Calculated properties

According to ωB97M-V/SMD//B3LYP-D4, intermediate 2 of the Ge(SiH3)(OH)2-SiH3 + OH⁻ reaction in water (Ge–Si scission, cluster model of SiGe) (no further explicit waters, etchant at 1 mol/L, associative path; at this point: with the bond broken and a new group on the center) has an IAO atomic charge at the Ge centre of 1.32 e and an IAO partial charge of the leaving silicon atom of -0.29 e.

At the ωB97M-V/SMD//B3LYP-D4 level, the intermediate in the aqueous cleavage of the Ge-Ge bond of GeH2(GeH3)-GeH3 (a cluster model of germanium) by water (4 further explicit waters, in pure water, direct path with no adduct; at this point: with the bond broken and a new group on the center) shows an IAO atomic charge at the Ge centre of 0.69 e, an IAO partial charge of the leaving germanium atom of -0.33 e and a Wiberg bond index of the newly formed Ge–O bond of 0.70.

At the ωB97M-V/SMD//B3LYP-D4 level, the first intermediate in the aqueous oxidation of the Ge-Ge bond of Ge(OH)F2-GeH3 (a cluster model of germanium) by H2O2 (3 further explicit waters, etchant at 1 mol/L, multistep oxidation; at this point: with the bond broken and nothing in its place) shows an IAO atomic charge at the Ge centre of 0.95 e and an IAO partial charge of the leaving germanium atom of 0.83 e.